Calculated properties

compound & case & theory & remark & result \\
\hline
O vacancy with added N near the interface of orthorhombic Hf0.5Zr0.5O2(100) on amorphous SiO2 & in orthorhombic Hf$_{0.5}$Zr$_{0.5}$O$_2$, 0.3 Å from interface 1 & HISS & one site in one model; not checked against measurements & binding energy with respect to atomic N (positive = exothermic binding), q = 0 → 0 5.24 eV; binding energy with respect to atomic N (positive = exothermic binding), q = -1 → -1 8.13 eV; binding energy (positive if bound) relative to a free N atom (Fermi level at mid-gap of orthorhombic Hf0.5Zr0.5O2) 2.99 eV; binding energy (positive if bound) relative to a free N atom (Fermi level at the CBM of orthorhombic Hf0.5Zr0.5O2) 7.48 eV \\
defect complex of an oxygen vacancy and an added nitrogen atom near the a-Al$_2$O$_3$/a-InGaZnO$_4$ heterointerface & depth in a-InGaZnO$_4$ = 1.5 Å, relative to interface 1 & HISS & one site in one model; the carrier is trapped on other atoms nearby; includes a wider rearrangement of the stack; not checked against measurements & N binding energy with E$_F$ at the conduction band edge of a-InGaZnO$_4$ (free-atom reference, positive = bound) 5.29 eV \\
defect complex of an oxygen vacancy and an added nitrogen atom near the a-HfO$_2$/a-InGaZn$_4$O$_7$ heterointerface & depth in a-HfO$_2$ = 0.2 Å, relative to interface 1 & HSE06 & one site in one model; not checked against measurements & binding energy with respect to atomic N (positive = exothermic binding), q = 0 → 0 5.45 eV \\
defect complex of an oxygen vacancy and an added nitrogen atom near the a-HfO$_2$/a-In$_2$O$_3$ heterointerface & depth in a-HfO$_2$ = 5.4 Å, relative to interface 1 & HSE06 & one site in one model; includes a wider rearrangement of the stack; not checked against measurements & binding energy with respect to atomic N (positive = exothermic binding), q = +1 → +1 5.00 eV \\